Simulation summary

wurtzite AlN, N_i–N_i pair, charge 0, C1 symmetry, atom: one of the defect's two N, with 1 N and 3 Al as neighbours
functional: r2SCAN
Einstein frequency along the stiffest axis (all other atoms fixed): 1137 cm⁻¹
second-highest vibrational wavenumber from the single-atom partial Hessian (all other atoms frozen): 821 cm⁻¹
Einstein wavenumber along the softest principal axis (all other atoms fixed): 433 cm⁻¹